Simulation summary

* CdZnS2 in I-42d: MACE-MPA-0 (machine-learned potential) formation energy per atom -0.72 eV atom⁻¹
* La2SiO5 in P21/c, B substituting for Si, 1 in 4: HSE06 substitution energy 3.97 eV
* CsCl-type CsH in Pm-3m, (110) surface, 7.9 Å film: HSE06 ionization potential 3.41 eV
* ordered InGa₀.₅Al₀.₅O₃ in R3̄, #148: SevenNet-0 (machine-learned potential) formation energy per atom -1.93 eV atom⁻¹
* Ir₄Zn₃Si in I4/mmm, #139, Zn-site In (14-fold site), substitution level 1/12: r²SCAN cell parameter a 4.222 Å, unit cell dimension c 12.11 Å, average bond length at the dopant site (14 nearest neighbors) 2.832 Å, per-atom volume change ΔV/V_0 1.640 %
* ordered Hf₀.₅Ti₀.₅Ni(010) slab in P2₁/m, #11, 4.0 Å thick: r²SCAN work function φ 4.19 eV
* Nb₃Te₂ in I4/mmm, #139, freestanding sheet, 2 layers thick: LDA density of states within about 0.2 eV of the Fermi energy 0.498 states/eV per atom
* Sr₂Pd₃InGe₄ in C222, #21, Ge-site Al (site 2 of 3), substitution level 1/12: MS0 (remark: doubtful: it includes the strain energy of another functional's geometry) substitution energy -0.28 eV
* HgI₂, freestanding sheet: SG4 electron affinity (EA) 4.32 eV
* Pt₄Ag₅ in I4/mmm, #139: PET-OMAD-S (machine-learned potential) mean atomic volume 15.8 Å^3/atom
* VTiCN in R3m, neutral C interstitial, 32-atom cell: HSE06 density of states within about 0.4 eV of the Fermi energy 0.304 states/eV per atom
* TiMnO₄ in P2/c, #13: PBEsol (remark: not the ground state) mean atomic volume 9.6 Å^3/atom
* Ta3NbV in C2/m, W substituting for Ta (next to 2 Nb, 8 Ta and 4 V), 16.7% W: vdW-DF2 density of states within about 0.4 eV of the Fermi energy 1.318 states/eV per atom
* MgTi₃Co₄ in R3̄m, #166, neutral Mg antisite on the Co site (next to 6 Co, 3 Mg and 5 Ti), 32-atom cell, chemical potentials of the pure elements: PET-OMat-S (machine-learned potential) ΔE_f 1.75 eV
* CuS₂ in R3̄m, #166, neutral S antisite on the Cu site, Cu-rich environment, 24 atoms per supercell: LDA (remark: doubtful: it includes the strain energy of another functional's geometry) ΔE_f 2.21 eV
* bridgmanite (MgSiO3) in Pnma, S substituting for O (4-fold site), 1 in 24: PBEsol+D3(BJ) (remark: doubtful: it includes the strain energy of another functional's geometry) substitution energy 6.14 eV